crystal & system & functional & result \\
\hline
CHCHCHCHCHC(ads) on Co(0001) & - & rev-vdW-DF2 & shortest C–Co bond length between adsorbate and surface 1.84 Å; maximum C-C bond length within the adsorbate 1.46 Å \\
CO$_2$ on clean CoSi$_2$(111) with a Si-Co-Si trilayer termination & undissociated, 0.91 molecules/nm² & vdW-DF2 & shortest bond from adsorbate C to surface Co 1.91 Å \\
adsorbed HCN on Co/Si-terminated CoSi(100) & - & rev-vdW-DF2 & shortest C–Co bond length between adsorbate and surface 1.87 Å; shortest N–Si bond length between adsorbate and surface 1.85 Å; shortest N–Co bond length between adsorbate and surface 2.06 Å; C–H bond distance in the adsorbate 1.09 Å; C–N bond distance in the adsorbate 1.25 Å \\
adsorbed CH$_3$CH on Al/Co-terminated CoAl(110) & - & rev-vdW-DF2 & shortest C–Co bond length between adsorbate and surface 1.84 Å; shortest C–Al bond length between adsorbate and surface 2.48 Å; shortest H–Co bond length between adsorbate and surface 1.55 Å; longest C–H bond in the adsorbed species 1.30 Å; r(C–C) within the adsorbate 1.51 Å \\